yttrium iron garnet (Y$_3$Fe$_5$O$_{12}$) | B3LYP | static dielectric constant ε$_0$: 18.9; vs observed: static permittivity = 16.3 (garnet, ceramic, at X-band)
hexagonal perovskite Ba$_5$Nb$_4$O$_{15}$ | r2SCANh | static dielectric constant ε$_0$: 71.1; vs observed: static permittivity = 39 (ceramic, at microwave frequency)
NiWO4 (P2/c) | PBE0 | static dielectric constant ε$_0$: 14.7; vs observed: static permittivity = 13.3 (wolframite, ceramic, microwave frequency)
fergusonite lanthanum orthoniobate (C2/c) | LDA | static dielectric constant ε$_0$: 21.4; vs observed: static permittivity = 20 (ceramic, at microwave frequency)
triclinic disilver dimolybdate | PBE+U (remark: it relaxed far from the starting structure) | static dielectric constant ε$_0$: 15.0; vs observed: static permittivity = 13.3 (ceramic, microwave frequency, sintered at 460 °C)
Be3Al2Si6O18 (P6/mcc) | r2SCAN+D4 | static dielectric constant ε$_0$: 5.2; vs observed: static permittivity = 6.75 (beryl)
BaFeF$_4$ (Cmc2$_1$) | PBE+U | static dielectric constant ε$_0$: 12.7
monazite samarium(III) phosphate | r2SCAN | static dielectric constant ε$_0$: 11.1; vs observed: static permittivity = 11.1 (ceramic, at microwave frequency)